First-principles data

Q: What does RPBE give for cobalt aluminide (CoAl) (Pm-3m, no. 221) (shear plane (110), shear direction [1-11], remaining stresses zero) (remark: not checked against measurements)?
A: The engineering shear strain at peak shear stress is 31.5 %.

Task: estimate the PBEsol result for iron monoaluminide (FeAl) (Pm-3m, no. 221) (shear plane (110), shear direction [001], remaining stresses zero) (remark: not checked against measurements; in r2SCAN an instability sets in before the peak).
Answer: engineering shear strain at peak shear stress 24.5 %